Calculations on a neutral P interstitial in orthorhombic Zr₃Pd₄P₄ (Immm) (33-atom cell, from the pure elements) with r2SCAN meta-GGA (remark: doubtful: the cell, or its vacuum, may be too small for this result) yield a formation energy of 1.5 eV.

With HSE06 hybrid DFT, we obtain for neutral antisite Te on the Se sublattice (site 2 of 5) in monoclinic ordered CdSe₀.₈₇₅Te₀.₁₂₅ (Pm) (32-atom cell, from the pure elements) a formation energy of 0.4 eV.